Computed values

## reaction RhCp(CO)2* + H* → Rh(CO)2* + CpH* on Rh(211) precovered with 11.2 H per nm², cell cross-section 1.78 nm^2
rev-vdW-DF2 results
remark: the barrier may be too low, as DFT didn't follow the whole path; DFT didn't follow the whole path
Rh-C separation at the saddle point for the dissociating bond: 2.50 Å
C–H distance in the transition state, forming bond: 1.54 Å
transition-state imaginary-mode wavenumber with immobile slab atoms, sign dropped: 787 cm^-1
q$_{Bader}$(ads) at the TS: -0.30 e
ZPE correction to E$_{a}$,fwd: -0.03 eV